Computed values

Compound; Case; Method; Remark; Adsorption energy difference from the bare surface (positive if weaker) [eV]
hydrogen adatom on the Rh(211) surface precovered with 1.7 hfac per nm²; 1.78 nm² cell, hfac: hexafluoroacetylacetonate; r²SCAN+rVV10//rev-vdW-DF2; "the same calculation in rev-vdW-DF2 missed its lab check on clean surfaces; the layer has a lower arrangement that the search missed; the search may have missed a lower arrangement of the layer; the slab's lower magnetic state isn't used; the clean surface's cell may differ in width"; 0.03
Ir(EtCp)(chd) adsorbed on Ir(111) precovered with 3.7 NH per nm²; 1.61 nm² cell, chd: 1,3-cyclohexadiene; rev-vdW-DF2; "this method missed its lab check on clean surfaces; the layer has a lower arrangement that the search missed; the search may have missed a lower arrangement of the layer; it binds differently on the clean surface"; 0.35
Al(CH3CH(CH2)CH3)3 adsorbed on Al-terminated θ-CuAl2(001) precovered with 2.7 (Cp) per nm²; 1.83 nm² cell; optB88-vdW//rev-vdW-DF2; "the same calculation in rev-vdW-DF2 missed its lab check on clean surfaces; an adsorbed state may be short-lived; it binds differently on the clean surface"; -0.06
CH3OH adsorbate on Ru(10-15) predosed with 1.2 dmbd per square nanometre; 1.69 nm² cell, dmbd: 2,3-dimethylbutadiene; RPBE//rev-vdW-DF2; "the same calculation in rev-vdW-DF2 missed its lab check on clean surfaces; the clean surface's cell may differ in width"; 0.10